We ran r2SCAN+rVV10 on amorphous Ge24Sn14Te62 (remark: a learned potential made the glass) and found that its density is 5.676 g/cm³, its Young's modulus is 24.204 GPa, its mean coordination is 2.837, its mean bond length is 2.796 Å and its formation energy is -0.014 eV/atom.
When amorphous Sn0.65Zn0.35O1.65 is calculated with r2SCAN+rVV10 (remark: a learned potential made the glass), the density is 6.38 g/cm³.